DFT results

Calculations on one impact of a neutral 75 eV Ar atom on bare Ru(0001) (incident along the normal, aimed at a point 0.1 Å from the highest Ru atom, on a line that passes 0.10 Å from Ru at the top and 1.48 Å from Ru 2.0 Å below the top, slab at 0 K, depths below the host's highest atom, negative above it) with r²SCAN molecular dynamics (remark: one trajectory, not a mean) yield a depth of the projectile (at 0.7 fs) of -4.12 Å, a depth of the projectile (at 4.1 fs) of -3.47 Å, a depth of the projectile (at 7.5 fs) of -2.82 Å, a depth of the projectile (at 10.9 fs) of -2.17 Å, a depth of the projectile (at 14.5 fs) of -1.53 Å and a depth of the projectile (at 17.8 fs) of -1.11 Å.
With r²SCAN molecular dynamics, we obtain for one impact of a neutral 50 eV Ar atom on H-terminated Si(100)-(2×1) (one H per dimer atom) (impact at θ_i = 75°, aimed 1.98 Å off H lying 1.4 Å above the top and 1.01 Å off H lying 1.4 Å above the top, slab held at 0 K, depths counted downward from the highest host atom, negative above it) (remark: one trajectory, not a mean) a depth of the projectile (at 234 fs) of -4.25 Å.